Compound & Space group & System & Functional & Remark & Result \\
\hline
W & Im-3m & Nb on W's site at the 1/2⟨111⟩ edge dislocation, Burgers vector 1/2⟨111⟩, line along ⟨112⟩, glide plane (110), one defect per 7.7 Å of line & PBEsol & - & nearest-neighbor distance of Nb at the dislocation core 2.72 angstrom; Löwdin charge on Nb at the dislocation core 0.13 e; separation between the most favourable binding site and the centre of the dislocation core 1.7 angstrom; excess Voronoi volume of its most stable site in the clean dislocation core 16.7 % \\
beta-Si3N4 & P63/m & vacancy of N next to a vacancy of Si, charge -3, on the N site with 3 Si at 1.73 Å, atom: Si with 4 N at 1.61 to 1.79 Å, 2.8 Å from the defect & PBEsol ΔSCF on r2SCAN geometries & such values missed their lab check; the frozen core may make Si's shifts 10 to 20% too large & Si 2p core-level shift relative to the perfect crystal -2.32 eV \\
single gas-phase pair of neutral Mn and Cs atoms & - & lowest electronic state found, unrestricted calculation & scalar-relativistic r2SCAN & - & ⟨S²⟩ at 1.3 Å 2.01; ⟨S²⟩ at 1.4 Å 2.01; ⟨S²⟩ at 1.5 Å 1.00; ⟨S²⟩ at 1.6 Å 1.00; ⟨S²⟩ at 1.8 Å 2.34; ⟨S²⟩ at 2 Å 6.13 \\
Si$_{2}$Cl$_{6}$ on Si(111) terminated by one CH$_{3}$ group per surface Si atom & - & associative (non-dissociative) adsorption at 0.87 nm⁻² & r2SCAN+rVV10 & not checked against measurements & ΔE$_{ads}$ (negative means binding) -0.40 eV \\
Ti5Si3 & P63/mcm & Ti-Si divacancy & RPBE + transition-state theory with r2SCAN vibrations & the same calculation in r2SCAN missed its lab check on diffusion in compounds; uses lower magnetic states in which it wasn't relaxed & lg D of the migrating defect in the [001] direction (c axis), D in cm² s⁻¹, 300 °C -11.5 \\
Co(EtCp)2 adsorbed on Co(0001) & - & - & rev-vdW-DF2 & this method missed its lab check & binding energy to the surface (negative if bound) -1.83 eV; ΔE$_{f}$ (vs. Co(s), CH$_{4}$(g), H$_{2}$(g)) 12.71 eV \\
OH-terminated amorphous HfO$_{2}$ (6.7 OH nm⁻²) & - & reaction O-H* + HfCl4 → O-HfCl3* + HCl at a full inhibitor layer of pyrrole (bound by pyrrole + OH* → C4H4N* + H2O; 3.3 per nm²), surface cell area 1.19 nm², p = 10 Pa & transition-state theory on r2SCAN+rVV10 & not checked against measurements; from a constrained structure, not a true saddle; one patch of a glass that a learned potential made; the true top may be higher; with estimated vibrations & log10(r$_{net}$ / s⁻¹) per site at 150 °C, competing reactions neglected -2.0; log10(r$_{net}$ / s⁻¹) per site at 250 °C, competing reactions neglected -1.9; log10(r$_{net}$ / s⁻¹) per site at 350 °C, competing reactions neglected -1.8 \\
gas-phase ligand exchange Ni(CH2CHCH2)Cp + SiH2Cl2 → NiCpCl + SiH2ClCH2CHCH2 & - & - & ωB97M-V//ωB97X-D3(BJ) & not checked against measurements; spin-contaminated; part of the path wasn't followed, so the barrier may be higher & activation enthalpy at 298 K relative to the separated reactants on the singlet surface 98.7 kJ mol⁻¹ \\
parallel bilayer of SnS2 on H-MoTe2 midway between AbA BcA and AbA CaB stacking & - & site order bottom to top, uppercase = anion, coherently strained layers & rev-vdW-DF2 & not checked against measurements; rough, as the gap is nearly or fully closed & ΔV (top vacuum − bottom vacuum) -207.4 mV \\
bare (100) face of TiN & - & MoOCl4 adsorbed on a full inhibitor layer of butanethiol (bound by BuSH → C4H9S* + ½ H2; 5.6 per nm²), surface cell area 1.78 nm², p = 10 Pa & transition-state theory on r2SCAN+rVV10 & not checked against measurements; its electronic state is in doubt; the adsorbed precursor is ionized, so this holds only at about one per cell; the reference layer relaxed to a lower form; with estimated vibrations & log10(θ) at adsorption-desorption equilibrium for the intact molecule, 400 °C, reactions ignored -4.6 \\
CNH$_{2}$* → NH$_{2}$* + C* on Si-terminated NiSi$_{2}$(111) & - & - & optB88-vdW//rev-vdW-DF2 & not checked against measurements & ΔE of reaction with adsorbates at infinite separation -0.17 eV \\
Si–Ge bond cleavage in Si(GeH$_{3}$)(OH)$_{2}$-GeH$_{3}$ (a cluster model of SiGe) by HF in aqueous solution & - & microsolvated by 3 extra waters, 1 mol/L etchant, associative route & ωB97M-V/C-PCM//B3LYP-D4 & this method missed its lab check; in ωB97M-V/SMD it lies below a neighboring minimum, so is no barrier from that side & Gibbs free energy of TS3 (H transfer) relative to the separated reactants at 25 °C 35.8 kJ mol⁻¹ \\
an adlayer of atomic Br on Mo(110) & - & 1.12 nm² cell & RPBE//rev-vdW-DF2 & - & adlayer formation energy per adsorbate at 0.9/nm², with gas-phase Br$_{2}$ as the reference state -2.33 eV; adlayer formation energy per adsorbate at 1.8/nm², with gas-phase Br$_{2}$ as the reference state -2.35 eV; adlayer formation energy per adsorbate at 3.6/nm², with gas-phase Br$_{2}$ as the reference state -2.36 eV; adlayer formation energy per adsorbate at 5.3/nm², with gas-phase Br$_{2}$ as the reference state -2.27 eV; adlayer formation energy per adsorbate at 6.2/nm², with gas-phase Br$_{2}$ as the reference state -2.17 eV; adlayer formation energy per adsorbate at 7.1/nm², with gas-phase Br$_{2}$ as the reference state -2.13 eV \\
Al(CH$_{3}$CH(CH$_{2}$)CH$_{3}$)F* → Al(CH$_{3}$CH(CH$_{2}$)CH$_{3}$)* + F* on Al-terminated RuAl(100) & - & - & rev-vdW-DF2 & this method missed its lab check & forward activation barrier from the adsorbed reactant 0.82 eV \\
amorphous In-Ga-Zn oxide (In:Ga:Zn = 3:1:2) & - & O atom (neighbours Ga at 1.83 Å (which has 4 O), Zn at 2.08 Å (4 O), In at 2.18 Å (6 O), In at 2.35 Å (6 O)), defect-free, quenched sample 2, rearranged to a lower form, 1 eV broadening, energy scale calibrated to ZnO's measured peak & LAK with a full core hole on r2SCAN geometries & not checked against measurements; a learned potential made the glass & peak absorption cross section at the oxygen K edge (1st peak out of 2) 1.19 Mb; σ$_{peak}$ (O K-edge, 2nd of 2 peaks) 0.70 Mb \\
corundum (aluminum(III) oxide) & - & rhodium interstitial defect (Rh$_{i}$), charge -1, atom: Rh with 5 O at 2.00 to 2.56 Å and 4 Al at 2.17 to 2.59 Å, part of the defect & r2SCAN & - & ground-state partial charge on rhodium from Bader analysis -0.90 e \\
monoclinic AlCu & C2/m & silicon-for-aluminum substitution (SiAl), 2d Wyckoff site of Al, cell setting with β = 125° & LAK + defect scattering theory & not checked against measurements & Δρ$_{0}$,avg/c in the dilute limit 2.08 μΩ cm per at.% \\
XeF$_{2}$ on clean Rh(111) & - & coverage 1.01 per nm², reacted: split into Xe (on Rh) and 2 × F (on Rh), 2 Xe-F bonds opened & rev-vdW-DF2 & - & minimum Xe-Rh distance between adsorbate Xe and surface Rh 3.02 angstrom \\
O⁻ + CF$_{3}$C dissociation channel of isolated CF$_{3}$CO⁻ & - & parent molecule: trifluoroacetyl radical & ωB97M-V//ωB97X-D3(BJ) & not checked against measurements & D(0 K) 8.19 eV \\
originally adsorbate-free (111) facet of bixbyite In$_{2}$O$_{3}$ after an uptake of 3.4 HF per nm² & - & reaction HF(g) → HF(surface, split or whole), 1.78 nm^2 surface supercell & rev-vdW-DF2//r2SCAN+rVV10 & not checked against measurements; a rebuilt layer, which a real surface needn't reach & mean energy of reaction for building up this coverage from zero -1.42 eV; mean energy of reaction for raising the coverage from 1.7 per nm² to this value -1.09 eV \\
amorphous InGaZnO4 with 6.9 OH per nm² & - & reaction O-Ga(NMe2)2* + H2O → O-Ga(NMe2)(OH)* + HNMe2 (co-reactant's ligand exchange; following O-H* + Ga(NMe2)3 → O-Ga(NMe2)2* + HNMe2; the grafted Ga is bonded to one O and one OH of the surface), 1.16 nm² cell & r2SCAN+rVV10 & this method missed its lab check on barriers; a higher saddle may lie on the way; a lower path may exist; one patch of a glass that a learned potential made & forward reaction barrier from the adsorbed state 0.68 eV; saddle-point energy relative to the separated reactants 0.00 eV; E$_{b}$,rev referenced to the adsorbed products 0.53 eV \\
single gas-phase pair of neutral Li and K atoms & - & lowest electronic state found, unrestricted calculation & scalar-relativistic r2SCAN & - & 2M_S at R = 0.25 Å 2; 2M_S at R = 0.3 Å 2; 2M_S at R = 0.35 Å 2; 2M_S at R = 0.4 Å 2; 2M_S at R = 0.45 Å 2; 2M_S at R = 0.5 Å 2 \\
monoclinic zirconium(IV) oxide & P2$_{1}$/c & copper-for-zirconium substitution (CuZr), lowest-energy configuration for each charge state & DD-r2SCAN & the spin is unsure; not checked against measurements & lowest principal value of the force dipole tensor at defect charge q = -1, Fermi level at the top of the valence band (positive when it dilates the crystal) -8.2 eV; intermediate principal value of the elastic dipole tensor (positive = expansive) for charge state -1, Fermi level at the VBM 0.6 eV; maximum eigenvalue of the elastic dipole tensor P$_{ij}$ for q = -1 and E$_{F}$ = E$_{VBM}$ (positive = expansive) 1.0 eV \\
one F atom replacing one O atom in amorphous In-Ga oxide (In:Ga atomic ratio 2:1) & - & O site originally coordinated by two Ga (1.87, 1.89 Å) and two In (2.41, 2.47 Å), Fermi level at the CBM, relative to ½F$_{2}$ and ½O$_{2}$ & r2SCAN & a learned potential made the glass; not checked against measurements; one site in one model & charged-state formation energy (q = +1) -0.46 eV \\